According to r2SCAN+rVV10, the (0 0 1) facet of monoclinic Tl2CO3 [C2/m] (terminated by O over Tl) has a surface energy of 0.2 J/m2. According to DFT (r2SCAN), the (1 0 1) facet of tetragonal AgCu7 [P4/mmm] (terminated by half a layer of Cu over Cu, Cu, Cu and Ag) has a surface energy of 1.6 J/m2. At the DFT (r2SCAN) level, the (1 1 0) facet of orthorhombic Ta2O5 [Pbam] (terminated by O over O and Ta) shows a surface energy of 0.7 J/m2. According to r2SCAN+rVV10, the (1 1 0) facet of tetragonal MgTe [P4_2/mnm] (terminated by half a layer of Mg2Te2 over Mg) has a surface energy of 0.5 J/m2. According to DFT (r2SCAN), the (1 0 0) facet of monoclinic VAlO4 [C2/m] (terminated by O over V) has a surface energy of 0.9 J/m2. At the DFT (r2SCAN) level, the (10-10) facet of hexagonal TlZnCe [P6_3/mmc] (terminated by ZnTl over 2 Ce) shows a surface energy of 1.3 J/m2. According to DFT (r2SCAN), the (1 1 -1) facet of monoclinic BeAs2 [C2/c] (terminated by Be3As3 over 4 As) has a surface energy of 0.7 J/m2. According to r2SCAN+rVV10, the (1 0 0) facet of orthorhombic PdPS [Pbcn] (terminated by S over Pd) has a surface energy of 0.2 J/m2.